Crystal & Symmetry & Theory & Energy separation between the two highest valence bands [eV] \\
\hline
Sc2GeSe4 & Fd-3m & r2SCAN+rVV10 & 0.00 \\
C5H6N2OSe & P21/c & r2SCAN+rVV10 & 0.12 \\
SrK2Br4 & Pbam & r2SCAN+rVV10 & 0.02 \\
PdK2Te3O12 & R-3m & r2SCAN & 0.00 \\
Pb3SI3Br & P21/m & r2SCAN+rVV10 & 0.32 \\
SrSiTeO6 & P312 & r2SCAN & 0.03 \\
SrGeP2 & I-42d & r2SCAN & 1.33 \\
C14H14BrNO5 & P21 & r2SCAN+rVV10 & 0.70 \\
C13H8Br3CuN2O & Pc & r2SCAN+rVV10 & 0.00 \\
LuTlSe2 & R-3m & r2SCAN+rVV10 & 0.95 \\
Na2TbMoO8P & Ibca & r2SCAN & 0.00 \\
Sn4SiS6 & Cc & r2SCAN+rVV10 & 0.16 \\